Crystal, Space group, Theory, Share of Rashba's pattern in the conduction edge's spins in HSE06 [%], Valley splitting of the valence edge in HSE06 [meV], Excess of the least direct gap over the band gap with spin-orbit coupling in HSE06 [eV]
BiLi₃Te₃, R-3, HSE06 with spin-orbit coupling, 0.00, 0.000, 0.08